Calculated properties

With HSE06, we obtain for Al3Ir [P2/c] (fixed AgAl3 cell) (remark: doubtful: differences from other cells or methods may come from unequal k-meshes, smearings or other settings) an electronic DOS in a window of about ±0.2 eV centered on the Fermi energy of 0.320 states/eV per atom.

Calculations on ZnLu2La [P4mm] (fixed LaSc2Zn cell) with LDA yield an electronic DOS in a window of about ±0.2 eV centered on the Fermi energy of 1.010 states/eV per atom and an average electron speed at the Fermi level of 3.224 10⁵ m/s.

Calculations on InCuSc2 [P4/mmm] (fixed Sc2AuIn cell) with r²SCAN+SOC yield an electronic DOS in a window of about ±0.2 eV centered on the Fermi energy of 0.720 states/eV per atom and an average electron speed at the Fermi level of 3.690 10⁵ m/s.

With PBEsol, we obtain for CuRh2Hf [Fm-3m] an electronic DOS in a window of about ±0.2 eV centered on the Fermi energy of 0.907 states/eV per atom, an average electron speed at the Fermi level of 2.641 10⁵ m/s, a Hill shear modulus of 52.38 GPa, a polycrystalline Young's modulus (Hill) of 144.9 GPa, an elastic stiffness c11 of 232.7 GPa and an elastic stiffness c12 of 193.1 GPa.